Computed values

r²SCAN gives La2CoPdN (space group P4/mmm) a La 5d partial density of states at the Fermi level per eV per La atom of 0.36, a La 4f partial density of states at the Fermi level per eV per La atom of 0.047, a Co 3d partial density of states at the Fermi level per eV per Co atom of 0.46, a Pd 4d partial density of states at the Fermi level per eV per Pd atom of 0.093 and a N 2p partial density of states at the Fermi level per eV per N atom of 0.036.
r²SCAN predicts that YWN3 (space group Pmc21) has an electron effective mass m* of 0.76 mₑ.